Computed values

Within r2SCAN, Th segregated at the Σ9 (114)[1-10] symmetric tilt grain boundary in fcc Ir (Ir-site substitution, d = 1.8 Å from the GB plane, GB area per solute 1.25 nm²) (remark: this method missed its lab check) is found to have a segregation energy from a substitutional site in bulk Ir (negative if bound) of -2.56 eV.